DFT results

Crystal & Symmetry & System & observed & Method & ε(0) \\
\hline
monoclinic Ge2SSe3 & C2, No. 5 & +1.6% uniaxial strain along [001], other dimensions held & - & r²SCAN & 8.8 \\
tetragonal sodium perrhenate & I41/amd, No. 141 & - & - & PBEsol & 4.8 \\
YPS4 & I-4 & - & - & PBE & 13.6 \\
tetragonal SrBaF4 & P4/nmm, No. 129 & +1% biaxial strain in the (001) plane, other dimensions held & - & PBEsol & 8.4 \\
wurtzite beryllium telluride & P63mc, No. 186 & - & - & PBEsol & 8.4 \\
hexagonal calcium telluride & P63/mmc, No. 194 & - & - & PBEsol & 8.4 \\
GaAlP2 & P3m1 & - & - & PBE & 11.6 \\
aluminum nitride & - & +3% biaxial strain in the (0001) plane & unstrained AlN (hexagonal, P63mc): static permittivity 8.5 & r2SCAN+D4 & 8.7 \\
trigonal titanium dioxide & P3221, No. 154 & +2.4% biaxial strain in the (11-20) plane, other dimensions held & unstrained TiO2 (rutile, P42/mnm): static permittivity 96 & PBEsol & 9.2 \\
cubic lithium iodide & Fm-3m, No. 225 & - & static permittivity 16.85 & PBEsol & 13.6 \\
tetragonal ZnCa2N2 & I4/mmm, No. 139 & +2.4% uniaxial strain along [110] & - & r²SCAN & 15.0 \\
HfSiO4 & Cmmm & - & HfSiO4 (amorphous): static permittivity 15 & PBE & 24.9 \\